Simulation summary

1. trigonal LaY₂In₃ (P3̄m1, trigonal): DFT (PBE) formation energy -0.50 eV per atom